First-principles data

r²SCAN gives TiTe2Se (P21/m, monoclinic) (remark: doubtful: it includes the strain energy of another functional's geometry) a TiSe3–TiTe3 mixing energy (P21/m endmembers as reference) of -7.025 meV atom⁻¹.